Computed values

formula & case & method & remark & result \\
\hline
pair of neutral H and Sn atoms in vacuum & lowest potential curve found, separated-atom asymptote set to zero & scalar-relativistic r2SCAN & not checked against measurements & interaction energy at a separation of 0.6 Å 67.18 eV; interaction energy at a separation of 0.7 Å 40.97 eV; interaction energy at a separation of 0.8 Å 25.58 eV; interaction energy at a separation of 0.9 Å 15.62 eV; interaction energy at a separation of 1 Å 9.003 eV; interaction energy at a separation of 1.1 Å 4.618 eV \\
pair of neutral I and W atoms in vacuum & lowest potential curve found, separated-atom asymptote set to zero & scalar-relativistic r2SCAN & not checked against measurements; lacks spin-orbit coupling, which matters here & interaction energy at a separation of 1.2 Å 134.1 eV; interaction energy at a separation of 1.3 Å 89.91 eV; interaction energy at a separation of 1.4 Å 60.52 eV; interaction energy at a separation of 1.5 Å 39.79 eV; interaction energy at a separation of 1.6 Å 25.84 eV; interaction energy at a separation of 1.8 Å 9.653 eV \\
an isolated pair of neutral C and Cr atoms & lowest electronic state found, relative to the separate atoms & scalar-relativistic PBE0 & not checked against measurements & interaction energy at a separation of 0.8 Å 54.53 eV; interaction energy at a separation of 0.9 Å 29.17 eV; interaction energy at a separation of 1 Å 14.92 eV; interaction energy at a separation of 1.1 Å 6.846 eV; interaction energy at a separation of 1.2 Å 2.190 eV; interaction energy at a separation of 1.3 Å -0.434 eV \\
pair of neutral Mg and Kr atoms in vacuum & lowest potential curve found, separated-atom asymptote set to zero & scalar-relativistic ωB97M-V & not checked against measurements & interaction energy at a separation of 1.8 Å 5.912 eV; interaction energy at a separation of 2 Å 3.249 eV; interaction energy at a separation of 2.2 Å 1.895 eV; interaction energy at a separation of 2.4 Å 1.153 eV; interaction energy at a separation of 2.6 Å 0.713 eV; interaction energy at a separation of 2.8 Å 0.435 eV \\
pair of neutral He and Os atoms in vacuum & lowest potential curve found, separated-atom asymptote set to zero & scalar-relativistic MP2 & not checked against measurements & interaction energy at a separation of 0.35 Å 685.9 eV; interaction energy at a separation of 0.4 Å 483.7 eV; interaction energy at a separation of 0.45 Å 347.3 eV; interaction energy at a separation of 0.5 Å 253.1 eV \\
pair of neutral Cu and Ta atoms in vacuum & lowest potential curve found, separated-atom asymptote set to zero & scalar-relativistic MP2 & not checked against measurements; less sure, as one determinant describes the pair poorly & interaction energy at a separation of 0.35 Å 7520.2 eV; interaction energy at a separation of 0.7 Å 727.6 eV \\
pair of neutral K and Hf atoms in vacuum & lowest potential curve found, separated-atom asymptote set to zero & scalar-relativistic r2SCAN & not checked against measurements; lacks spin-orbit coupling, which matters here & interaction energy at a separation of 2.8 Å -0.127 eV; interaction energy at a separation of 3 Å -0.265 eV \\
pair of neutral Y and Ir atoms in vacuum & lowest potential curve found, separated-atom asymptote set to zero & scalar-relativistic LDA & not checked against measurements; lacks spin-orbit coupling, which matters here & interaction energy at a separation of 1.1 Å 134.7 eV; interaction energy at a separation of 1.2 Å 80.07 eV; interaction energy at a separation of 1.3 Å 46.11 eV; interaction energy at a separation of 1.4 Å 24.77 eV; interaction energy at a separation of 1.5 Å 11.39 eV; interaction energy at a separation of 1.6 Å 3.094 eV \\
pair of neutral K and Ni atoms in vacuum & lowest potential curve found, separated-atom asymptote set to zero & scalar-relativistic LDA & not checked against measurements & interaction energy at a separation of 1.1 Å 36.99 eV; interaction energy at a separation of 1.2 Å 21.84 eV; interaction energy at a separation of 1.3 Å 12.24 eV; interaction energy at a separation of 1.4 Å 6.303 eV; interaction energy at a separation of 1.5 Å 2.752 eV; interaction energy at a separation of 1.6 Å 0.703 eV \\
an isolated pair of neutral Si and Sn atoms & lowest electronic state found, relative to the separate atoms & scalar-relativistic Hartree-Fock & not checked against measurements; the basis may hold a barely bound electron too tightly & interaction energy at a separation of 0.45 Å 1779.0 eV \\
an isolated pair of neutral He and Tl atoms & lowest electronic state found, relative to the separate atoms & scalar-relativistic PBE0 & not checked against measurements; lacks spin-orbit coupling, which matters here & interaction energy at a separation of 2 Å 0.699 eV; interaction energy at a separation of 2.2 Å 0.340 eV; interaction energy at a separation of 2.4 Å 0.159 eV; interaction energy at a separation of 2.6 Å 0.069 eV; interaction energy at a separation of 2.8 Å 0.025 eV \\
an isolated pair of neutral P and As atoms & lowest electronic state found, relative to the separate atoms & scalar-relativistic PBE0 & not checked against measurements & interaction energy at a separation of 1.8 Å -3.449 eV; interaction energy at a separation of 2 Å -4.181 eV \\
pair of neutral Cu and Kr atoms in vacuum & lowest potential curve found, separated-atom asymptote set to zero & scalar-relativistic PBE0 & not checked against measurements & interaction energy at a separation of 2 Å 1.284 eV; interaction energy at a separation of 2.2 Å 0.575 eV; interaction energy at a separation of 2.4 Å 0.285 eV; interaction energy at a separation of 2.6 Å 0.154 eV \\
an isolated pair of neutral S and In atoms & lowest electronic state found, relative to the separate atoms & scalar-relativistic Hartree-Fock & not checked against measurements & interaction energy at a separation of 0.25 Å 8343.8 eV; interaction energy at a separation of 0.3 Å 5571.7 eV; interaction energy at a separation of 0.35 Å 3847.3 eV; interaction energy at a separation of 0.4 Å 2696.2 eV; interaction energy at a separation of 0.5 Å 1442.9 eV; interaction energy at a separation of 0.6 Å 849.7 eV \\
pair of neutral Br and I atoms in vacuum & lowest potential curve found, separated-atom asymptote set to zero & scalar-relativistic PBE0 & not checked against measurements & interaction energy at a separation of 1.3 Å 69.78 eV; interaction energy at a separation of 1.4 Å 46.67 eV; interaction energy at a separation of 1.5 Å 30.58 eV; interaction energy at a separation of 1.6 Å 19.44 eV; interaction energy at a separation of 1.8 Å 6.599 eV; interaction energy at a separation of 2 Å 0.839 eV \\
pair of neutral As and Mo atoms in vacuum & lowest potential curve found, separated-atom asymptote set to zero & scalar-relativistic MP2 & not checked against measurements & interaction energy at a separation of 1.8 Å 0.998 eV; interaction energy at a separation of 2 Å -1.227 eV; interaction energy at a separation of 2.2 Å -1.842 eV \\